dissociation of adsorbed Al(CH3)2ClI into adsorbed Al(CH3)2Cl and an adsorbed I atom on Al-terminated γ-TiAl(110); harmonic transition-state theory on rev-vdW-DF2 (remark: this method missed its lab check on barriers); log10 of the forward rate constant in s⁻¹ (200 °C): 6.9; log10 of the forward rate constant in s⁻¹ (300 °C): 7.9; log10 of the forward rate constant in s⁻¹ (400 °C): 8.6; log10 of the backward rate constant in s⁻¹ (300 °C, per site at unit coverages): 6.6
the reaction SiCl2CH3* → CH3* + SiCl2* on Ni/Si-terminated NiSi(111); harmonic transition-state theory on r²SCAN+rVV10//rev-vdW-DF2 (remark: the same calculation in rev-vdW-DF2 missed its lab check on barriers); log10 of the forward rate constant in s⁻¹ (200 °C): 3.1; log10 of the forward rate constant in s⁻¹ (300 °C): 4.8; log10 of the forward rate constant in s⁻¹ (400 °C): 5.9; log10 of the backward rate constant in s⁻¹ (300 °C, per site at unit coverages): -0.1
dissociation step *SiI2CH2CHCH2 → *CH2CHCH2 + *SiI2 on the (100) facet of CoSi terminated by both Co and Si; harmonic transition-state theory on r²SCAN+rVV10//rev-vdW-DF2 (remark: the same calculation in rev-vdW-DF2 missed its lab check on barriers; a pose with a barely broken bond is lower; close to its periodic image, so may depend on the cell's size; the slab's lower magnetic state isn't used); log10 of the forward rate constant in s⁻¹ (200 °C): 4.9; log10 of the forward rate constant in s⁻¹ (300 °C): 6.3; log10 of the forward rate constant in s⁻¹ (400 °C): 7.3
reaction Ru(dmbd)(CO)3* + O* → Ru(CH3C(CH)C(CH2)CH3)(CO)3* + OH* on Ru(0001) precovered with 5.0 O per nm², 1.59 nm² cell, dmbd: 2,3-dimethylbutadiene; harmonic transition-state theory on rev-vdW-DF2 (remark: this method missed its lab check on clean surfaces' barriers; may be too fast, as any rise to the separated fragments isn't counted); log10 of the forward rate constant in s⁻¹ (200 °C, per site at unit coverages): -1.0; log10 of the forward rate constant in s⁻¹ (300 °C, per site at unit coverages): 1.6; log10 of the forward rate constant in s⁻¹ (400 °C, per site at unit coverages): 3.4
Langmuir–Hinshelwood step cyclo[CH2CHCHCHCHCHCHCH](a) + O(a) → cyclo[CHCHCHCHCHCHCHCH](a) + OH(a) over Cu(111); harmonic transition-state theory on RPBE//rev-vdW-DF2; log10 of the forward rate constant in s⁻¹ (200 °C, per site at unit coverages): 9.7; log10 of the forward rate constant in s⁻¹ (300 °C, per site at unit coverages): 10.3; log10 of the forward rate constant in s⁻¹ (400 °C, per site at unit coverages): 10.7; log10 of the backward rate constant in s⁻¹ (300 °C, per site at unit coverages): 4.3
the reaction cyclo[C(C)CCHCHCH]* → CCHCHCHCC* on Ir(111); harmonic transition-state theory on RPBE//rev-vdW-DF2; log10 of the forward rate constant in s⁻¹ (200 °C): 5.7; log10 of the forward rate constant in s⁻¹ (300 °C): 7.2; log10 of the forward rate constant in s⁻¹ (400 °C): 8.2; log10 of the backward rate constant in s⁻¹ (300 °C): 2.2
the reaction HCOOH* → COOH* + H* on Mo(110) precovered with 5.3 Cl per nm², 1.12 nm² cell; harmonic transition-state theory on RPBE//rev-vdW-DF2 (remark: the layer rearranges into a higher form than its reference, and a lower one may exist; the barrier may be too high, as the path starts above the reactants' lowest state); log10 of the forward rate constant in s⁻¹ (200 °C): 12.0; log10 of the forward rate constant in s⁻¹ (300 °C): 12.2; log10 of the forward rate constant in s⁻¹ (400 °C): 12.4
reaction CN* → C* + N* on Si-terminated MnP-type RhSi(011) (axes b < a < c); harmonic transition-state theory on optB88-vdW//rev-vdW-DF2 (remark: the same calculation in rev-vdW-DF2 missed its lab check on barriers; the barrier may be too low, as DFT didn't follow the whole path); log10 of the forward rate constant in s⁻¹ (200 °C): -22.4; log10 of the forward rate constant in s⁻¹ (300 °C): -16.5; log10 of the forward rate constant in s⁻¹ (400 °C): -12.4; log10 of the backward rate constant in s⁻¹ (300 °C, per site at unit coverages): 2.3
the reaction cyclo[CH(SiI2)CHCHCHCH]* → (Cp)* + SiI2* on Si-terminated IrSi(011) (axes b < a < c); harmonic transition-state theory on RPBE//rev-vdW-DF2; log10 of the forward rate constant in s⁻¹ (200 °C): 7.7; log10 of the forward rate constant in s⁻¹ (300 °C): 8.7; log10 of the forward rate constant in s⁻¹ (400 °C): 9.4; log10 of the backward rate constant in s⁻¹ (300 °C, per site at unit coverages): 6.2
reaction Mo((CH3)3CN)2(N(CH3)2)2* → Mo((CH3)3CN)(N(CH3)2)2* + (CH3)3CN* on Si-terminated tetragonal MoSi2(112) precovered with 15.7 Si per nm², periodic surface cell of 1.65 square nanometres; harmonic transition-state theory on rev-vdW-DF2 (remark: this method missed its lab check on clean surfaces' barriers; the surface itself rearranges; the layer rearranges into a lower form than its reference; the search may have missed a lower arrangement of the layer; the layer is metastable; only an estimate, as no saddle converged; may be too fast, as any rise to the separated fragments isn't counted); log10 of the forward rate constant in s⁻¹ (200 °C): -1.6; log10 of the forward rate constant in s⁻¹ (300 °C): 0.8; log10 of the forward rate constant in s⁻¹ (400 °C): 2.4; log10 of the reaction probability per collision from the gas (300 °C): 0.0
surface step H2O* + I* → HI* + OH* on δ-Ni2Si(100) terminated by Ni, with Miller indices referred to axes b < a < c; harmonic transition-state theory on optB88-vdW//rev-vdW-DF2 (remark: the same calculation in rev-vdW-DF2 missed its lab check on barriers); log10 of the forward rate constant in s⁻¹ (200 °C, per site at unit coverages): 0.0; log10 of the forward rate constant in s⁻¹ (300 °C, per site at unit coverages): 2.0; log10 of the forward rate constant in s⁻¹ (400 °C, per site at unit coverages): 3.4; log10 of the backward rate constant in s⁻¹ (300 °C, per site at unit coverages): 11.9
SiBr2Cl* → SiBr2* + Cl* on the Si-terminated tetragonal WSi2(112) surface; harmonic transition-state theory on r²SCAN+rVV10//rev-vdW-DF2 (remark: the same calculation in rev-vdW-DF2 missed its lab check on barriers); log10 of the forward rate constant in s⁻¹ (200 °C): 10.0; log10 of the forward rate constant in s⁻¹ (300 °C): 10.5; log10 of the forward rate constant in s⁻¹ (400 °C): 10.8; log10 of the backward rate constant in s⁻¹ (300 °C, per site at unit coverages): 5.7
CH3N(C)CH* fragmentation step giving CH3NC* + CH* on an W(110) slab; harmonic transition-state theory on RPBE//rev-vdW-DF2; log10 of the forward rate constant in s⁻¹ (200 °C): 8.6; log10 of the forward rate constant in s⁻¹ (300 °C): 9.5; log10 of the forward rate constant in s⁻¹ (400 °C): 10.1; log10 of the backward rate constant in s⁻¹ (300 °C, per site at unit coverages): -4.7
reaction Ni(dmap)* → Ni* + dmap* on Al/Ni-terminated NiAl(110), dmap: 1-dimethylamino-2-propoxide; harmonic transition-state theory on optB88-vdW//rev-vdW-DF2 (remark: the same calculation in rev-vdW-DF2 missed its lab check on barriers); log10 of the forward rate constant in s⁻¹ (200 °C): 5.1; log10 of the forward rate constant in s⁻¹ (300 °C): 6.5; log10 of the forward rate constant in s⁻¹ (400 °C): 7.5; log10 of the backward rate constant in s⁻¹ (300 °C, per site at unit coverages): 10.6
the reaction CH2CCH* → CH2C* + CH* on Al-terminated θ-CuAl2(001); harmonic transition-state theory on optB88-vdW//rev-vdW-DF2 (remark: the same calculation in rev-vdW-DF2 missed its lab check on barriers); log10 of the forward rate constant in s⁻¹ (200 °C): -4.3; log10 of the forward rate constant in s⁻¹ (300 °C): -1.1; log10 of the forward rate constant in s⁻¹ (400 °C): 1.1; log10 of the backward rate constant in s⁻¹ (300 °C, per site at unit coverages): -1.3
dissociation of adsorbed CNH into CN* and H* on Si-terminated Mo3Si(110); harmonic transition-state theory on RPBE//rev-vdW-DF2; log10 of the forward rate constant in s⁻¹ (200 °C): 2.2; log10 of the forward rate constant in s⁻¹ (300 °C): 3.8; log10 of the forward rate constant in s⁻¹ (400 °C): 5.0; log10 of the backward rate constant in s⁻¹ (300 °C, per site at unit coverages): 10.4